DFT results

formula, space group, system, functional, azimuthally averaged tensile surface stress [N/m]
palladium telluride (Pd₂Te₃), "P3̄m1, no. 164", "(101̄1) slab, outermost layer half a layer of Pd, subsurface Te, Te, Pd and Te", r2SCAN+rVV10, 0.8
(2 1 0)-oriented BiSbTe surface, "Pnma, no. 62", "outermost layer Te, subsurface Bi, Sb and Te", r2SCAN+rVV10, -0.3
(112̄0)-oriented HgInPSe surface, "R3m, no. 160", "outermost layer HgInPSe, subsurface HgInPSe", r2SCAN+rVV10, 0.6
B2 ScAg, Pm-3m, "(110) surface, ending in ScAg over ScAg", r2SCAN, 1.3
TiMo5Si2, P-4m2, "(001) surface, ending in half a plane of Ti over Mo2Si", r2SCAN, 2.8
ruthenium boride (Ru₇B₃), "P6₃mc, no. 186", "(101̄0) slab, outermost layer Ru, subsurface 2 Ru", r2SCAN, 2.8
barium copper silver phosphide (BaCu₅AgP₂), "P4/mmm, no. 123", "(0 0 1) slab, outermost layer half a layer of Ba, subsurface P", r2SCAN, -0.8
(1 0 0)-oriented U(P₂S₆)₂ surface, "I4₁/a, no. 88", "outermost layer PS, subsurface S", r2SCAN+rVV10, 0.2
(1 1 0)-oriented CrB-type YCo surface, -, "outermost layer Y, subsurface Co", r2SCAN, 1.7
SrCa₂Ag intermetallic, "Cmcm, no. 63", "(0 1 0) slab, outermost layer Sr, subsurface 2 Ca", r2SCAN, 0.1
hafnium phosphide (Hf₃P₂), "Pnma, no. 62", "(1 0 0) slab, outermost layer Hf, subsurface P", r2SCAN, 0.4
CsAu3Se2, P-3m1, "(0001) surface, ending in half a plane of Cs over Se", r2SCAN+rVV10, 0.1
strontium lanthanum iodide (SrLaI₄), "C2/c, no. 15", "(1 1 1̄) slab, outermost layer I, subsurface I", r2SCAN+rVV10, 0.3
(1 1 0)-oriented Ca₄BiPO surface, "I4mm, no. 107", "outermost layer half a layer of Ca, subsurface Ca₂BiPO", r2SCAN, 0.5
GdZnGa, P63/mmc, "(10-10) surface, ending in ZnGa over 2 Gd", r2SCAN, 1.8
Sc3Mg4Al, Immm, "(013) surface, ending in half a plane of Al over Mg", r2SCAN, 1.5